First-principles data

When the (20-3) face of Ti<sub>3</sub>W [P2<sub>1</sub>/m, no. 11] (top layer Ti<sub>3</sub>W, then Ti<sub>3</sub>W) is calculated with r2SCAN, the WF is 4.50 eV.
When Bi vacancy in Bi3InS6 [R3m] (site 3a at 0 0 0, in the growth that favours it most) is calculated with r2SCAN+rVV10 with HSE06 band edges, the defect formation energy E^f for a mid-gap Fermi level is 1.03 eV.